Calculated properties

r²SCAN run on YPd2Si2 [I4/mmm] finished: 4d orbital population per Y atom (occupied states) = 2.1, occupied Y 4d band center relative to the Fermi level = -2.62 eV, 4d orbital population per Pd atom (occupied states) = 9.3, occupied Pd 4d band center relative to the Fermi level = -3.96 eV, 3p orbital population per Si atom (occupied states) = 3.0, occupied Si 3p band center relative to the Fermi level = -3.68 eV
r2SCAN+rVV10 run on Fr2K5O2Cl3 [I4/mmm] finished: 3p orbital population per K atom (occupied states) = 6.0, mean energy of the filled potassium 3p states measured from the valence band edge = -13.80 eV, 2p orbital population per O atom (occupied states) = 5.4, mean energy of the filled oxygen 2p states measured from the valence band edge = -0.46 eV, 3p orbital population per Cl atom (occupied states) = 5.8, mean energy of the filled chlorine 3p states measured from the valence band edge = -4.05 eV
r²SCAN run on AgZn6Ga5 [Pmmm] finished: 4d orbital population per Ag atom (occupied states) = 9.8, occupied Ag 4d band center relative to the Fermi level = -5.84 eV, 3d orbital population per Zn atom (occupied states) = 10, occupied Zn 3d band center relative to the Fermi level = -7.78 eV, 4s orbital population per Ga atom (occupied states) = 1.3, occupied Ga 4s band center relative to the Fermi level = -6.49 eV
r²SCAN run on In1 O6 Sc1 W1 [P-31c] finished: 5d orbital population per W atom (occupied states) = 3.0, mean energy of the filled tungsten 5d states measured from the valence band edge = -4.10 eV, 2p orbital population per O atom (occupied states) = 4.9, mean energy of the filled oxygen 2p states measured from the valence band edge = -2.16 eV
r2SCAN+rVV10 run on NiPtBi4 [P21/c] finished: 3d orbital population per Ni atom (occupied states) = 8.9, occupied Ni 3d band center relative to the Fermi level = -1.92 eV, 5d orbital population per Pt atom (occupied states) = 9.0, occupied Pt 5d band center relative to the Fermi level = -3.45 eV, 6s orbital population per Bi atom (occupied states) = 1.8, occupied Bi 6s band center relative to the Fermi level = -10.94 eV
r2SCAN+U run on doubly ordered perovskite NaYNiWO6 finished: 4d orbital population per Y atom (occupied states) = 1.1, mean energy of the filled yttrium 4d states measured from the valence band edge = -2.97 eV, 3d orbital population per Ni atom (occupied states) = 8.2, mean energy of the filled nickel 3d states measured from the valence band edge = -2.40 eV, 5d orbital population per W atom (occupied states) = 3.0, mean energy of the filled tungsten 5d states measured from the valence band edge = -4.48 eV
r²SCAN run on F3 I1 Sn2 [C2221] finished: 2p orbital population per F atom (occupied states) = 5.6, mean energy of the filled fluorine 2p states measured from the valence band edge = -5.22 eV
r²SCAN run on Sc3Co2Si3 [Cmcm] finished: 3d orbital population per Sc atom (occupied states) = 1.9, occupied Sc 3d band center relative to the Fermi level = -2.11 eV, 3d orbital population per Co atom (occupied states) = 8.0, occupied Co 3d band center relative to the Fermi level = -2.05 eV, 3p orbital population per Si atom (occupied states) = 3.2, occupied Si 3p band center relative to the Fermi level = -3.18 eV
r²SCAN run on Ba1 Ni1 Sn3 [I4mm] finished: 5p orbital population per Sn atom (occupied states) = 2.9, occupied Sn 5p band center relative to the Fermi level = -2.82 eV
r²SCAN run on Ni2 Rh1 Te4 [P-1] finished: 5p orbital population per Te atom (occupied states) = 4.2, occupied Te 5p band center relative to the Fermi level = -3.87 eV
r²SCAN run on ScMnGa4 [Pmma] finished: 3d orbital population per Sc atom (occupied states) = 2.1, occupied Sc 3d band center relative to the Fermi level = -2.17 eV, 3d orbital population per Mn atom (occupied states) = 5.6, occupied Mn 3d band center relative to the Fermi level = -2.99 eV, 4s orbital population per Ga atom (occupied states) = 1.1, occupied Ga 4s band center relative to the Fermi level = -6.59 eV
r²SCAN run on As2 K1 Na1 O6 [C2/c] finished: 3p orbital population per K atom (occupied states) = 6.0, mean energy of the filled potassium 3p states measured from the valence band edge = -10.55 eV, 4s orbital population per As atom (occupied states) = 0.5, mean energy of the filled arsenic 4s states measured from the valence band edge = -8.29 eV, 4p orbital population per As atom (occupied states) = 1.3, mean energy of the filled arsenic 4p states measured from the valence band edge = -4.44 eV
r²SCAN run on Ga2 O1 Y6 [P21/c] finished: 4d orbital population per Y atom (occupied states) = 1.9, occupied Y 4d band center relative to the Fermi level = -1.59 eV, 4s orbital population per Ga atom (occupied states) = 1.2, occupied Ga 4s band center relative to the Fermi level = -6.31 eV, 4p orbital population per Ga atom (occupied states) = 2.7, occupied Ga 4p band center relative to the Fermi level = -1.59 eV
r²SCAN run on Ir1 Rh1 V1 Zn1 [F-43m] finished: 3d orbital population per V atom (occupied states) = 3.8, occupied V 3d band center relative to the Fermi level = -2.89 eV, 4d orbital population per Rh atom (occupied states) = 8.4, occupied Rh 4d band center relative to the Fermi level = -3.31 eV, 5d orbital population per Ir atom (occupied states) = 8.1, occupied Ir 5d band center relative to the Fermi level = -3.61 eV
r2SCAN+U run on Ce1 Cl6 In2 Tl1 [R3] finished: 6s orbital population per Tl atom (occupied states) = 1.9, mean energy of the filled thallium 6s states measured from the valence band edge = -4.14 eV, 6p orbital population per Tl atom (occupied states) = 0.7, 5d orbital population per Ce atom (occupied states) = 1.5, 4f orbital population per Ce atom (occupied states) = 1.2, mean energy of the filled cerium 4f states measured from the valence band edge = -0.19 eV
r²SCAN run on Al1 In1 Mo1 O6 [P42nm] finished: 5s orbital population per In atom (occupied states) = 0.5, mean energy of the filled indium 5s states measured from the valence band edge = -5.60 eV, 5p orbital population per In atom (occupied states) = 0.7, mean energy of the filled indium 5p states measured from the valence band edge = -3.98 eV, 3p orbital population per Al atom (occupied states) = 0.6, mean energy of the filled aluminum 3p states measured from the valence band edge = -4.42 eV
r2SCAN+rVV10 run on Ag1 Ba1 Sc1 Se3 [P21/m] finished: 4d orbital population per Ag atom (occupied states) = 9.8, mean energy of the filled silver 4d states measured from the valence band edge = -4.16 eV, 5p orbital population per Ba atom (occupied states) = 6.0, mean energy of the filled barium 5p states measured from the valence band edge = -13.06 eV, 3d orbital population per Sc atom (occupied states) = 1.6, 4p orbital population per Se atom (occupied states) = 5.0
r²SCAN run on Na1 Pt1 Rb1 S2 [Cmc21] finished: 4p orbital population per Rb atom (occupied states) = 6.0, mean energy of the filled rubidium 4p states measured from the valence band edge = -11.02 eV, 5d orbital population per Pt atom (occupied states) = 8.7, mean energy of the filled platinum 5d states measured from the valence band edge = -2.75 eV, 3p orbital population per S atom (occupied states) = 4.9, mean energy of the filled sulfur 3p states measured from the valence band edge = -2.99 eV
r²SCAN run on Nb3Ir2In3 [P-62m] finished: 5p orbital population per In atom (occupied states) = 2.2, occupied In 5p band center relative to the Fermi level = -3.59 eV
r2SCAN+rVV10 run on AgCu2TeSe4 [I-42m] finished: 4d orbital population per Ag atom (occupied states) = 9.8, occupied Ag 4d band center relative to the Fermi level = -3.88 eV, 3d orbital population per Cu atom (occupied states) = 9.7, occupied Cu 3d band center relative to the Fermi level = -2.53 eV, 5s orbital population per Te atom (occupied states) = 1.9, occupied Te 5s band center relative to the Fermi level = -12.22 eV
r2SCAN+rVV10 run on Ga1 N1 O1 Sn1 [Pca21] finished: 4s orbital population per Ga atom (occupied states) = 0.7, mean energy of the filled gallium 4s states measured from the valence band edge = -7.74 eV, 4p orbital population per Ga atom (occupied states) = 0.9, mean energy of the filled gallium 4p states measured from the valence band edge = -4.28 eV, 5s orbital population per Sn atom (occupied states) = 1.5, mean energy of the filled tin 5s states measured from the valence band edge = -4.77 eV
r2SCAN+U run on Ni1 Np3 O10 [P-1] finished: 3d orbital population per Ni atom (occupied states) = 8.1, mean energy of the filled nickel 3d states measured from the valence band edge = -2.58 eV, 6d orbital population per Np atom (occupied states) = 1.6, mean energy of the filled neptunium 6d states measured from the valence band edge = -3.63 eV, 5f orbital population per Np atom (occupied states) = 3.6, mean energy of the filled neptunium 5f states measured from the valence band edge = -1.76 eV
r²SCAN run on PbEu(OH)2Br2 [Cm] finished: 6s orbital population per Pb atom (occupied states) = 1.8, mean energy of the filled lead 6s states measured from the valence band edge = -9.08 eV, 6p orbital population per Pb atom (occupied states) = 1.0, mean energy of the filled lead 6p states measured from the valence band edge = -6.00 eV, 5d orbital population per Eu atom (occupied states) = 0.9, mean energy of the filled europium 5d states measured from the valence band edge = -5.72 eV
r2SCAN+U run on H3 O16 P4 V2 [P1] finished: 3d orbital population per V atom (occupied states) = 2.9, mean energy of the filled vanadium 3d states measured from the valence band edge = -4.32 eV, 1s orbital population per H atom (occupied states) = 0.4, mean energy of the filled hydrogen 1s states measured from the valence band edge = -8.58 eV, 3p orbital population per P atom (occupied states) = 1.0, mean energy of the filled phosphorus 3p states measured from the valence band edge = -6.00 eV